Calculated properties

* the reaction Ir(CH2CHCH2)(CO)3* → Ir(CO)3* + CH2CHCH2* on Ir(100): harmonic transition-state theory on rev-vdW-DF2 (remark: this method missed its lab check on barriers; it probably has a faster way to split) decadic logarithm of the forward rate coefficient in s⁻¹ at 200 °C 9.2, decadic logarithm of the forward rate coefficient in s⁻¹ at 300 °C 9.9, decadic logarithm of the forward rate coefficient in s⁻¹ at 400 °C 10.4, log10 of the reverse rate coefficient in s⁻¹ per surface site at 300 °C, for unit coverages of the reacting species 4.9, log10 of the reaction probability per incident gas molecule at 300 °C 0.0
* reaction Ru(acac)3* → Ru(CH<sub>3</sub>C(O)CHC(CH<sub>2</sub>)O)(acac)2* + H* on Ru(10-15) predosed with 5.9 Si per nm², 1.69 nm² cell, acac: acetylacetonate: harmonic transition-state theory on optB88-vdW//rev-vdW-DF2 (remark: the same calculation in rev-vdW-DF2 missed its lab check on clean surfaces' barriers; may be too fast, as any rise to the separated fragments isn't counted) decadic logarithm of the forward rate coefficient in s⁻¹ at 200 °C 10.9, decadic logarithm of the forward rate coefficient in s⁻¹ at 300 °C 11.4, decadic logarithm of the forward rate coefficient in s⁻¹ at 400 °C 11.8, log10 of the reaction probability per incident gas molecule at 300 °C 0.0
* splitting of Mo(CH<sub>2</sub>CHCHCH<sub>2</sub>)<sub>2</sub>(CH<sub>2</sub>CHCHCH)* into co-products Mo(CH<sub>2</sub>CHCHCH<sub>2</sub>)<sub>2</sub>* and CH<sub>2</sub>CHCHCH* on the (110) face of molybdenum: harmonic transition-state theory on optB88-vdW//rev-vdW-DF2 (remark: the same calculation in rev-vdW-DF2 missed its lab check on barriers) decadic logarithm of the forward rate coefficient in s⁻¹ at 200 °C -7.0, decadic logarithm of the forward rate coefficient in s⁻¹ at 300 °C -3.4, decadic logarithm of the forward rate coefficient in s⁻¹ at 400 °C -0.9, log10 of the reverse rate coefficient in s⁻¹ per surface site at 300 °C, for unit coverages of the reacting species -3.0